Calculated properties

Q: What does WC give for the Zr4IrGa(100) surface (space group I422) (16.5 Å film)?
A: The work function is 3.36 eV.

Q: What does rVV10 give for a two-dimensional crystal of Ti2SbTe2 (space group R-3m) (1 layer)?
A: The work function is 4.87 eV.

Q: What does PBEsol give for the GaAlGe(110) surface (space group F-43m) (11.0 Å film) (remark: doubtful)?
A: The work function is 4.43 eV.

Task: estimate the HSE06 result for the Hf3Ti2TaN6(010) surface (space group C2/m) (14.0 Å film).
Answer: work function 3.01 eV

Task: estimate the HSE12s result for the Ag2CrO2(10-10) surface (space group P-3m1) (5.0 Å film) (remark: doubtful: this k-mesh is coarse for a metal).
Answer: work function 5.06 eV

Task: estimate the HSE06 result for the Fe3Si4(010) surface (space group C2/m) (9.0 Å film).
Answer: work function 4.50 eV

Task: estimate the BEEF-vdW result for the ZrTiSi(100) surface (space group P4/nmm) (5.6 Å film).
Answer: work function 3.96 eV

Task: estimate the PBEsol result for the Ti3MoNi2(110) surface (space group P4/mmm) (8.7 Å film).
Answer: work function 4.36 eV

Task: estimate the r2SCAN+D3(BJ)-ATM+SOC result for the Ta2NbAsP2(110) surface (space group Amm2) (9.5 Å film).
Answer: work function 4.48 eV

Q: What does PBEsol give for the CaRh2Si2(100) surface (space group I4/mmm) (8.1 Å film)?
A: The work function is 4.23 eV.

Task: estimate the PBEsol result for the VMnRuZn(110) surface (space group F-43m) (8.3 Å film) (remark: doubtful).
Answer: work function 4.73 eV

Task: estimate the GAM result for the La3Pt3P2(001) surface (space group Cmcm) (7.7 Å film).
Answer: work function 3.73 eV

Q: What does WC give for a film with its surfaces parallel to the (010) planes of ScHfAu4 (about 9 Å thick ({100} on the underlying tetragonal axes), with Pt for the outermost Au)?
A: The work function is 3.85 eV.

Q: What does PBEsol give for the Sc2RhGa3(10-10) surface (space group P63/mmc) (13.6 Å film)?
A: The work function is 3.52 eV.

Q: What does r2SCAN give for the (010) surface of Ba2N2F (space group C2/c) (6.2 Å film)?
A: The work function is 1.45 eV.

Task: estimate the LDA result for the Hf2Pt2GaBi(110) surface (space group I-42d) (4.5 Å film).
Answer: work function 4.32 eV

Q: What does r2SCAN+D3(BJ)-ATM give for the Hf4PdCu(110) surface (space group P4/mmm) (9.0 Å film)?
A: The work function is 3.84 eV.

Task: estimate the PBEsol result for a Cl atom occupying a Se lattice site in a sheet of tin diselenide (1 in 24).
Answer: work function 5.12 eV

Q: What does PBEsol give for the (11-20) surface of LaSc2NO2 (space group P-3m1) (9.7 Å film)?
A: The work function is 2.54 eV.

Q: What does LDA give for the Ta2NiAl3(10-10) surface (space group P63/mmc) (4.4 Å film)?
A: The work function is 4.11 eV.

Q: What does HSE06 give for the (11-20) surface of La2Rh (space group R-3m) (4.2 Å film)?
A: The work function is 2.80 eV.

Q: What does rev-vdW-DF2 give for a (110) film of ZnAl3 (about 8 Å thick ({100} on the underlying cubic axes), with Ga for the outermost Al)?
A: The work function is 4.49 eV.

Task: estimate the HSE06 result for the BaAuIn2Si(100) surface (space group I4mm) (9.2 Å film).
Answer: work function 3.60 eV

Q: What does PBEsol give for the BaAu2(100) surface (space group I41/amd) (8.9 Å film)?
A: The work function is 3.11 eV.

Task: estimate the HSE06 result for the (010) surface of HfAu5 (space group Cmmm) (12.0 Å film).
Answer: work function 4.98 eV

Q: What does sX-LDA give for a (110) film of SnAu (about 15 Å thick, with Bi for the outermost Sn)?
A: The work function is 4.37 eV.

Q: What does optB86b-vdW give for the (10-10) surface of TiCu2 (space group P6/mmm) (10.9 Å film)?
A: The work function is 4.90 eV.

Q: What does r2SCAN give for the MoPd5(10-10) surface (space group P-62m) (8.3 Å film)?
A: The work function is 4.72 eV.

Q: What does HSE06 give for the diiron silicide(11-20) surface (space group P-3m1) (7.8 Å film) (remark: doubtful)?
A: The work function is 4.65 eV.

Q: What does PBEsol give for a film with its surfaces parallel to the (110) planes of CaYS2 (about 11 Å thick ({100} on the underlying cubic axes), with Cd for the outermost Ca) (remark: doubtful)?
A: The work function is 3.07 eV.

Q: What does PBEsol give for the TaWMo2C4(11-20) surface (space group P3m1) (5.8 Å film)?
A: The work function is 4.30 eV.

Q: What does r2SCAN+rVV10 give for the (101) surface of Ti5Fe4Ga (space group P4/mmm) (8.6 Å film)?
A: The work function is 3.94 eV.